Crystal, Case, Functional, Remark, Result
"aqueous reaction Ti(OH)3-NHTi(OH)3 + Cl⁻ (Ti–N cleavage, cluster model of an oxidized Ti nitride surface)", "extra explicit waters: 3, etchant: 1 M, path: new group binds to the metal first", ωB97M-V/C-PCM//B3LYP-D4, "this method missed its lab check; a lower path may exist; the metal has fewer neighbors than in many solids, so may react far more easily than its film; the metal may hold too few waters; ωB97M-V's barriers on metals are below measured ones; forms with a further bridge, which can be much lower, were left out", Δ‡G at 25 °C (greatest increase from the reactants or any preceding local minimum) 118.3 kJ mol⁻¹; log10(k_Eyring/s⁻¹) per bond at 25 °C with 1 mol/L etchant -7.9
breaking of a residual Si–Cl bond in SiO2 (modeled as a Si(OSiH3)3-Cl cluster) by OH⁻ in water, "3 extra explicit H2O, [etchant] = 1 M, direct route, no adduct", ωB97M-V/SMD//B3LYP-D4, this method missed its lab check, Δ‡G at 25 °C (greatest increase from the reactants or any preceding local minimum) 44.4 kJ mol⁻¹; log10(k_Eyring/s⁻¹) per bond at 25 °C with 1 mol/L etchant 5.0; log10 of the dilute-limit bimolecular TST rate constant per bond in M⁻¹ s⁻¹ at 25 °C 5.0
Si-N bond-breaking reaction in wet etching of silicon nitride by aqueous HF plus H3O⁺ (cluster model Si(NH2)F2-N(SiH3)2), "1 M pre-complexed etchant, +3 explicit H2O, associative route, alternative to the lowest route found", ωB97M-V/SMD//B3LYP-D4, this method missed its lab check; ωB97M-V's Si-N barriers are far below those from measured etch rates, Δ‡G at 25 °C (greatest increase from the reactants or any preceding local minimum) 33.9 kJ mol⁻¹
B–F bond cleavage in [B(OH)F2-F]⁻ by OH⁻ in aqueous solution, "with 3 extra explicit water molecules and 1 M etchant, via a direct route with no adduct, other than the lowest route identified", DLPNO-CCSD(T)/CBS//B3LYP-D4 plus ωB97M-V/SMD solvation, this method missed its lab check; continuum solvation is poor at so high a charge, Δ‡G at 25 °C (greatest increase from the reactants or any preceding local minimum) 138.4 kJ mol⁻¹
aqueous Si-O scission with HF2⁻ as the etching species (Si(OSiH3)F2-OSiH3 cluster for SiO2), "3 extra explicit H2O, [etchant] = 1 M, associative pathway", PBE0-D3(BJ)/SMD//B3LYP-D4, this method missed its lab check, Δ‡G at 25 °C (greatest increase from the reactants or any preceding local minimum) 39.4 kJ mol⁻¹; log10(k_Eyring/s⁻¹) per bond at 25 °C with 1 mol/L etchant 5.9
"Si(GeH3)(OH)2-GeH3 + CH3C(O)OOH reaction in water (Si-Ge bond oxidation, cluster model of SiGe)", "3 additional explicit water molecules, 1 M etchant, stepwise oxidation", PBE0-D3(BJ)/SMD//B3LYP-D4, this method missed its lab check; ωB97M-V's barriers for Ge and SiGe are far above those from measured etch rates, Δ‡G at 25 °C (greatest increase from the reactants or any preceding local minimum) 67.8 kJ mol⁻¹; log10(k_Eyring/s⁻¹) per bond at 25 °C with 1 mol/L etchant 0.9
the aqueous cleavage of the Ge-O bond of Ge(OH)3-OH by H2O2 (keeping its O-O bond), "3 further explicit waters, etchant at 1 mol/L, associative path", ωB97M-V/C-PCM//B3LYP-D4, this method missed its lab check, Δ‡G at 25 °C (greatest increase from the reactants or any preceding local minimum) 69.0 kJ mol⁻¹; log10(k_Eyring/s⁻¹) per bond at 25 °C with 1 mol/L etchant 0.7
aqueous cleavage of the Si-O bond of Si(OH)3-OC2H5 (a cluster model of deposited SiO2) by F⁻, "3 extra explicit H2O, [etchant] = 1 M, associative pathway", r2SCAN-D4/SMD//B3LYP-D4, this method missed its lab check, Δ‡G at 25 °C (greatest increase from the reactants or any preceding local minimum) 62.4 kJ mol⁻¹; log10(k_Eyring/s⁻¹) per bond at 25 °C with 1 mol/L etchant 1.9
Si-N bond-breaking reaction between the SiON model cluster Si(NHSiH3)(OSiH3)(OH)-NHSiH3 and water in aqueous solution, "pure water, 3 explicit water molecules added, via the associative pathway", PBE0-D3(BJ)/SMD//B3LYP-D4, this method missed its lab check; ωB97M-V's Si-N barriers are far below those from measured etch rates, Δ‡G at 25 °C (greatest increase from the reactants or any preceding local minimum) 79.6 kJ mol⁻¹; per-bond log10 TST rate (rate in s⁻¹) in water alone at T = 25 °C -1.2
Si–C bond cleavage in the SiC or SiCO cluster model Si(OH)2F-CH2SiH3 by F⁻ in aqueous solution, "3 extra explicit H2O, [etchant] = 1 M, associative pathway", ωB97M-V/C-PCM//B3LYP-D4, this method missed its lab check, Δ‡G at 25 °C (greatest increase from the reactants or any preceding local minimum) 132.7 kJ mol⁻¹; log10(k_Eyring/s⁻¹) per bond at 25 °C with 1 mol/L etchant -10.4
oxidation of the Si–H bond in the silicon cluster model Si(SiH3)F2–H by HO2⁻ in aqueous solution, "3 additional explicit water molecules, 1 M etchant, stepwise oxidation", ωB97M-V/SMD//B3LYP-D4, "this method missed its lab check; probably too high, as this functional overestimates saddles with a long O-O bond", Δ‡G at 25 °C (greatest increase from the reactants or any preceding local minimum) 74.0 kJ mol⁻¹; log10(k_Eyring/s⁻¹) per bond at 25 °C with 1 mol/L etchant -0.2; log10 of the dilute-limit bimolecular TST rate constant per bond in M⁻¹ s⁻¹ at 25 °C 8.8
aqueous-phase reaction of OH⁻ with SiH2F-SiH3 (Si cluster model) that breaks the Si-Si bond, "3 additional explicit waters, etchant concentration 1 mol/L, associative mechanism, alternative to the lowest-energy path located", ωB97M-V/C-PCM//B3LYP-D4, "this method missed its lab check; rough, as a constrained structure stands in for a saddle", Δ‡G at 25 °C (greatest increase from the reactants or any preceding local minimum) 38.5 kJ mol⁻¹
cleavage of the Si–Si bond in the Si cluster model Si(OH)3-SiH3 by aqueous F⁻, "3 extra explicit H2O, [etchant] = 1 M, associative pathway", LC-ωPBE-D3(BJ)/SMD//B3LYP-D4, this method missed its lab check, Δ‡G at 25 °C (greatest increase from the reactants or any preceding local minimum) 71.0 kJ mol⁻¹; log10(k_Eyring/s⁻¹) per bond at 25 °C with 1 mol/L etchant 0.3
wet-chemical Si-Si bond oxidation by aqueous peracetic acid in a Si(SiH3)F2-SiH3 cluster representing silicon, "3 additional explicit water molecules, 1 M etchant, stepwise oxidation", DLPNO-CCSD(T)/CBS//B3LYP-D4 plus ωB97M-V/SMD solvation, this method missed its lab check, Δ‡G at 25 °C (greatest increase from the reactants or any preceding local minimum) 60.0 kJ mol⁻¹; log10(k_Eyring/s⁻¹) per bond at 25 °C with 1 mol/L etchant 2.3
"SiH2(OH)-SnH3 + CH3C(O)OOH reaction in water (Si-Sn bond oxidation, cluster model of SiGeSn)", "3 additional explicit water molecules, 1 M etchant, stepwise oxidation", r2SCAN-D4/SMD//B3LYP-D4, this method missed its lab check, Δ‡G at 25 °C (greatest increase from the reactants or any preceding local minimum) 48.6 kJ mol⁻¹; log10(k_Eyring/s⁻¹) per bond at 25 °C with 1 mol/L etchant 4.3
Ta–N bond scission by H3PO4(aq) in the TaO(OH)2-NHTaO(OH)2 cluster model of an oxidized Ta nitride surface, "extra explicit waters: 3, etchant: 1 M, path: new group binds to the metal first", ωB97M-V/C-PCM//B3LYP-D4, "this method missed its lab check; the metal has fewer neighbors than in many solids, so may react far more easily than its film; the metal may hold too few waters; ωB97M-V's barriers on metals are below measured ones; forms with a further bridge, which can be much lower, were left out", Gibbs energy of activation at 25 °C taken as the largest increase from the reactants or any preceding minimum on or off the reaction path 91.4 kJ mol⁻¹; log10(k_Eyring/s⁻¹) per bond at 25 °C with 1 mol/L etchant -3.2